## CdZnTe2 (R3m), cadmium-site aluminum, 14.3% Al
r²SCAN results
a-axis lattice constant: 4.453 Å
cell length c: 22.18 Å
average distance from the impurity site to the 4 nearest atoms: 2.654 Å
ΔV/V (per-atom volumes): -0.297 %

## HfZr2CN2 (10-10) (P-3m1), 11.2 Å film
r²SCAN results
remark: doubtful: it includes the strain energy of another functional's geometry
E_surf: 2.80 J/m²

## Zn4SeS3 (P-43m)
HSE06 results
remark: doubtful: it includes the strain energy of another functional's geometry
enthalpy of mixing ΔH_mix from the F-43m end members ZnSe and ZnS: 7.178 meV per atom

## In2GaAsSb2 (Pm)
PBE results
a-axis lattice constant: 7.784 Å
b lattice parameter: 4.483 Å
cell length c: 11.01 Å

## wurtzite SiGe (P6_3mc)
r²SCAN results
mean atomic volume: 21.3 A^3/atom

## Sc2TiSiO7 (010) (Cm), 4.3 Å film
SevenNet-0 (machine-learned potential) results
E_surf: 1.33 J/m²

## Sb4Se3S3 (Pmn2_1), two-dimensional (2D) nanosheet, 2 layers
PBE+D3 results
electron affinity (EA): 4.22 eV

## Si2GeSn (P3m1), neutral Si vacancy (next to 1 Ge and 3 Sn), 36-atom cell
r²SCAN results
remark: doubtful
total magnetization of the cell: 0.250 μ_B
highest spin moment of any atom: 0.039 μ_B

## Sb2SeTe2, sheet, under +1.2% of biaxial strain in its plane
HSE06 results
electron affinity (EA): 4.54 eV

## rock-salt caesium chloride (001), 10.3 Å film
PBE results
ionisation energy: 5.80 eV
experiment: CsCl (Pm-3m): ionisation energy = 7.71 eV (photoelectric threshold)

## HgZnS2 (P3m1)
PBEsol results
mean atomic volume: 22.2 A^3/atom

## LaCe2Ir9 (R3m)
PBEsol results
enthalpy of mixing ΔH_mix from the R-3m end members LaIr3 and CeIr3: 6.987 meV per atom

## GeSi5 (P-1), germanium-site carbon, 1 in 4
PBE results
remark: doubtful: it includes the strain energy of another functional's geometry
substitutional energy: 1.64 eV

## Ti2SeS (Imm2), (100) surface, 6.6 Å film
PBEsol results
ionisation energy: 3.89 eV

## Hf2NP (R-3m), nitrogen-site carbon, 14.3% C
PBE results
DOS within ~0.4 eV of E_F: 0.249 states/eV per atom

## alpha-tungstic oxide (P4/ncc), oxygen-site nitrogen (next to 1 W), 4.17% N
r²SCAN results
remark: doubtful: the cells may differ in a second way, such as a distortion that only some of them made, so their differences needn't come from the stated change
a-axis lattice constant: 5.290 Å
cell length c: 7.836 Å
mean dopant–nearest-neighbour distance: 1.801 Å
ΔV/V (per-atom volumes): 0.844 %